MgIrGe(100) surface (space group P4/nmm, tetragonal), 8.2 Å slab; DFT-PBEsol; specific surface energy 1.41 J m-2
VS(110) surface (space group Pnma, orthorhombic), 8.3 Å slab; DFT (r2SCAN) (remark: doubtful: the cells may differ in a second way, such as a distortion that only some of them made, so their differences needn't come from the stated change); specific surface energy 1.45 J m-2
ZrTi2GeO8(100) surface (space group Cmm2, orthorhombic), 9.7 Å slab; BEEF-vdW (remark: doubtful: it includes the strain energy of another functional's geometry); specific surface energy 0.80 J m-2
Ru3Pt2Ni(11-20) surface (space group P3m1, trigonal), 5.4 Å slab; SevenNet-l3i5 (machine-learned potential); specific surface energy 2.14 J m-2
BaFeRhP2 (space group I-4m2), (100) surface, 5.8 Å film; DFT (r2SCAN); specific surface energy 1.17 J m-2
Au7Ag2In2(110) surface (space group C2/m, monoclinic), 18.6 Å slab; r2SCAN+SOC (remark: doubtful: it includes the strain energy of another functional's geometry); specific surface energy 0.92 J m-2
Mn2Co3Al (space group Cmmm), (010) surface, 5.9 Å film; hybrid DFT (HSE06) (remark: doubtful: it includes the strain energy of another functional's geometry); specific surface energy 1.63 J m-2
MgCrF6 (space group P312), (11-20) surface, 4.8 Å film; DFT-PBEsol; specific surface energy 0.29 J m-2
ordered Mg0.2Zn0.8O(010) surface (space group Immm, orthorhombic), 6.4 Å slab; LDA (VWN) (remark: doubtful: it includes the strain energy of another functional's geometry); specific surface energy 1.04 J m-2
TaW3(010) surface (space group Immm, orthorhombic), 6.7 Å slab; optB86b-vdW (remark: doubtful: it includes the strain energy of another functional's geometry); specific surface energy 3.61 J m-2
Mg2Cd3STe4 (space group Imm2), (100) surface, 6.7 Å film; PBEsol+D3(BJ) (remark: doubtful: it includes the strain energy of another functional's geometry); specific surface energy 0.58 J m-2
TiAl2(001) surface (space group I41/amd, tetragonal), 6.0 Å slab; DFT (r2SCAN); specific surface energy 1.72 J m-2
Au9Sn(010) surface (space group C2/m, monoclinic), 8.3 Å slab; PET-OMat-S (machine-learned potential); specific surface energy 0.75 J m-2
Mg3Ir2PdIn3 (space group P-62m), (10-10) surface, 13.3 Å film; r2SCAN+SOC; specific surface energy 1.33 J m-2
rock-salt ZrN(001) surface (space group Fm-3m, cubic), 15.9 Å slab; DFT (LDA) (remark: doubtful: it includes the strain energy of another functional's geometry); specific surface energy 1.92 J m-2
Ti2TaZn6(10-10) surface (space group P6/mmm, hexagonal), 6.3 Å slab; PET-MAD-S 1.6 (machine-learned potential); specific surface energy 1.70 J m-2
V8Ir(110) surface (space group I4/mmm, tetragonal), 18.8 Å slab; SevenNet-l3i5 (machine-learned potential); specific surface energy 2.39 J m-2
Mo2AlC(11-20) surface (space group R3m, rhombohedral), 9.0 Å slab; HISS (remark: doubtful: it includes the strain energy of another functional's geometry); specific surface energy 2.77 J m-2
NaO(110) surface (space group Cmce, orthorhombic), 10.7 Å slab; DFT-PBEsol; specific surface energy 0.56 J m-2
YCu3Ga2 (space group P63/mmc), (10-10) surface, 7.1 Å film; DFT (LDA) (remark: doubtful: it includes the strain energy of another functional's geometry); specific surface energy 2.00 J m-2
IrCo7 (space group R-3m), (11-20) surface, 3.8 Å film; DFT-PBEsol; specific surface energy 2.86 J m-2
Ti2NbSi6(001) surface (space group C222, orthorhombic), 6.6 Å slab; r2SCAN+D3(BJ); specific surface energy 2.49 J m-2
Hf4BiAsP2(11-20) surface (space group P-6m2, hexagonal), 7.5 Å slab; DFT-PBEsol; specific surface energy 1.75 J m-2
Y8Zn2In(010) surface (space group C2/m, monoclinic), 7.7 Å slab; DFT-PBEsol; specific surface energy 1.04 J m-2
ScZrTaO6(100) surface (space group P42nm, tetragonal), 7.2 Å slab; SevenNet-l3i5 (machine-learned potential); specific surface energy 1.07 J m-2
Rh5Pt3(110) surface (space group P4/mmm, tetragonal), 9.6 Å slab; PET-OMAD-S (machine-learned potential); specific surface energy 2.45 J m-2
KAgF6(11-20) surface (space group R-3m, rhombohedral), 11.5 Å slab; SevenNet-l3i5+D3(BJ) (machine-learned potential); specific surface energy 0.16 J m-2
TiGeO4(100) surface (space group I-4m2, tetragonal), 9.3 Å slab; r2SCAN+SOC (remark: doubtful: it includes the strain energy of another functional's geometry); specific surface energy 1.05 J m-2
Ta2Pt4Ni3(001) surface (space group C2/m, monoclinic), 22.6 Å slab; PET-OMat-S (machine-learned potential); specific surface energy 2.20 J m-2
Hf3Zr3AuSb2(10-10) surface (space group P-62m, hexagonal), 13.3 Å slab; DFT (r2SCAN); specific surface energy 1.78 J m-2
β-SrHN(010) surface, 7.8 Å slab; PET-MAD-S 1.6 (machine-learned potential); specific surface energy 0.77 J m-2
ordered SnAs0.8P0.2(110) surface (space group I4/mmm, tetragonal), 11.3 Å slab; PET-MAD-S 1.6 (machine-learned potential); specific surface energy 0.38 J m-2